Simulation summary

Calculations on tungsten digermanide on top of aluminum nitride (101̄0) with r²SCAN with HSE06 band edges (remark: this method failed its lab check) yield a Schottky barrier to the conduction band of 2.27 eV and a Schottky barrier to the valence band of 3.34 eV.
With r²SCAN+rVV10 with HSE06 band edges, we obtain for a ZrRu(100) [Pm3̄m] contact on titanium trisulfide (001) [P2₁/m] (remark: this method failed a lab check: a barrier's change between two metals on one substrate) a Schottky barrier to the conduction band of -0.02 eV and a Schottky barrier to the valence band of 1.11 eV.
Calculations on manganese monosilicide on top of H-terminated diamond(001) with r²SCAN with HSE06 band edges (remark: this method failed its lab check) yield a Schottky barrier to the conduction band of 4.93 eV and a Schottky barrier to the valence band of 0.37 eV.
Calculations on nickel germanide on top of AlGaSb₂(001) with r²SCAN with HSE06 band edges (remark: this method failed a lab check: a barrier's change between two contacts on one III–V crystal; this method failed a lab check: a barrier's change between two nitrides or other such compounds on Si or Ge) yield a Schottky barrier to the conduction band of 0.46 eV and a Schottky barrier to the valence band of 0.39 eV.
With r²SCAN+rVV10 with HSE06 band edges, we obtain for sodium chloride (001) covered by platinum(001) a Schottky barrier to the conduction band of 3.44 eV.
With r²SCAN, we obtain for interstitial fluorine segregated at the Y₃Si₅(0001)/Si(111) interface (1.3×10¹⁴ cm⁻²) (remark: an idealized interface; this method failed its lab check) an n-type SBH of 0.09 eV and a barrier height for hole injection from the contact of 0.69 eV.
With r²SCAN+rVV10 with HSE06 band edges, we obtain for a Ti₅Al₂C₃(0001) [R3̄m] contact on strontium titanate (100) [Pm3̄m] (remark: this method failed a lab check: a barrier's change between two metals on one substrate) a Schottky barrier to the conduction band of 0.08 eV and a Schottky barrier to the valence band of 3.25 eV.
With r²SCAN+rVV10 with HSE06 band edges, we obtain for a Ti₂AlN(0001) [P6₃/mmc] contact on calcium cyanamide (011̄2) [R3̄m] (remark: this method failed a lab check: a barrier's change between two metals on one substrate) a Schottky barrier to the conduction band of 1.68 eV and a Schottky barrier to the valence band of 3.17 eV.
With r²SCAN+rVV10 with HSE06 band edges, we obtain for a tantalum arsenide (001) [I4₁md] contact on AlInN₂(010) [Pmc2₁] [wurtzite (10-10)] (remark: this method failed a lab check: a barrier's change between two metals on one substrate) a Schottky barrier to the conduction band of 0.18 eV and a Schottky barrier to the valence band of 2.34 eV.
Calculations on ditungsten boride on top of diamond(001) with r²SCAN with HSE06 band edges (remark: this method failed its lab check) yield a Schottky barrier to the conduction band of 4.14 eV and a Schottky barrier to the valence band of 1.15 eV.
Calculations on a ruthenium aluminide (110) [Pm3̄m] contact on Y₃GaO₆(110) [Cmc2₁] with r²SCAN+rVV10 with HSE06 band edges (remark: this method failed a lab check: a barrier's change between two metals on one substrate) yield a Schottky barrier to the conduction band of 2.08 eV and a Schottky barrier to the valence band of 3.35 eV.
Calculations on ZrOs on top of H-terminated diamond(111) with r²SCAN with HSE06 band edges (remark: this method failed its lab check) yield a Schottky barrier to the conduction band of 4.04 eV and a Schottky barrier to the valence band of 1.25 eV.
Calculations on P-3m1 Sb2Te(0001) on I-42d AgAlTe2(101) with r²SCAN+rVV10 with HSE06 band edges (remark: this method failed a lab check: a barrier's change between two metals on one substrate) yield a Schottky barrier to the conduction band of 1.11 eV and a Schottky barrier to the valence band of 0.86 eV.
Calculations on lanthanum aluminate (112̄0) covered by CuPd(110) with r²SCAN+rVV10 with HSE06 band edges yield a Schottky barrier to the conduction band of 1.93 eV.
With r²SCAN+rVV10 with HSE06 band edges, we obtain for monolayer InSe on Al(111) (remark: this method failed a lab check: a barrier's change between two contacts, against spectra) a Schottky barrier to the conduction band of 0.203 eV and a Schottky barrier to the valence band of 2.209 eV.
Calculations on aluminum nitride (101̄0) covered by tin(100) with r²SCAN+rVV10 with HSE06 band edges yield a Schottky barrier to the conduction band of 2.58 eV.
Calculations on strontium fluoride (111) covered by rhodium(001) with r²SCAN+rVV10 with HSE06 band edges yield a Schottky barrier to the conduction band of 3.85 eV.
Calculations on monolayer palladium disulfide/gold(110) with r²SCAN+rVV10 with HSE06 band edges (remark: this method failed a lab check: a barrier's change between two contacts, against spectra) yield a Schottky barrier to the conduction band of 0.499 eV and a Schottky barrier to the valence band of 1.738 eV.
Calculations on Ge in place of Si at the interface of TaSi2(10-10) on Si(001) (1.12×10¹⁴ per cm²) with r²SCAN (remark: an idealized interface; this method failed its lab check) yield an n-type SBH of 0.42 eV and a barrier height for hole injection from the contact of 0.36 eV.
Calculations on an yttrium disilicide (112̄0) [P6/mmm] contact on cadmium sulfide (101̄0) [P6₃mc] with r²SCAN+rVV10 with HSE06 band edges (remark: this method failed a lab check: a barrier's change between two metals on one substrate) yield a Schottky barrier to the conduction band of 0.16 eV and a Schottky barrier to the valence band of 2.03 eV.
Calculations on YLF(112) covered by aluminum(111) with r²SCAN+rVV10 with HSE06 band edges yield a Schottky barrier to the conduction band of 3.32 eV.
With r²SCAN with HSE06 band edges, we obtain for ZrZn on top of germanium(110) (remark: this method failed its lab check) a Schottky barrier to the conduction band of 0.50 eV and a Schottky barrier to the valence band of 0.16 eV.
With r²SCAN+rVV10 with HSE06 band edges, we obtain for monolayer indium monoselenide/AuIn₂(111) (remark: this method failed a lab check: a barrier's change between two contacts, against spectra) a Schottky barrier to the conduction band of 0.199 eV and a Schottky barrier to the valence band of 2.213 eV.
Calculations on a tin(100) [I4₁/amd] contact on TbNiSb(110) [F4̄3m] with r²SCAN+rVV10 with HSE06 band edges (remark: this method failed a lab check: a barrier's change between two metals on one substrate; 4f levels left out) yield a Schottky barrier to the conduction band of 0.32 eV and a Schottky barrier to the valence band of 0.13 eV.